DFT results

formula, space group, functional, result
TiNb3C2P2, "P3m1, No. 156", r²SCAN, cell volume per atom 13.4 A^3/atom
HfTiTa2Se8, P-1, DFT-LDA, N(E) within ~0.4 eV of EF 0.468 states/eV per atom
CuGeAsSe, R3m, GGA-PBEsol, calculated E_gap 0.00 eV
B8 AlP, -, MN12-SX, N(E) within ~0.4 eV of EF 0.097 states/eV per atom